- As1 Bi1 Te3 (P21/m, No. 11): r2SCAN with spin–orbit coupling (remark: The undoped crystal's own electrons and holes change the coefficient by 10 μV/K or more up to 10¹⁸ per cm³ at 300 K, up to 10²⁰ at 600 K and up to 10²⁰ at 900 K, and the second set's often at heavier doping and lower temperature too. Those values, of which some even have their sign reversed, hang on the gap, and on giving electrons and holes the same relaxation time. r2SCAN usually makes a gap too narrow. HSE06 gives these bands a gap of 0.40 eV) undoped electrical conductivity over relaxation time along the best-conducting direction at 300 K 0.027 ×10¹⁸ per Ω m s, undoped electrical conductivity over relaxation time along the best-conducting direction at 600 K 1.0 ×10¹⁸ per Ω m s, undoped electrical conductivity over relaxation time along the best-conducting direction at 900 K 3.9 ×10¹⁸ per Ω m s, intrinsic conductivity per relaxation time σ/τ at 300 K along the second most conductive axis 0.020 ×10¹⁸ per Ω m s, intrinsic conductivity per relaxation time σ/τ at 600 K along the second most conductive axis 0.92 ×10¹⁸ per Ω m s, intrinsic conductivity per relaxation time σ/τ at 900 K along the second most conductive axis 3.8 ×10¹⁸ per Ω m s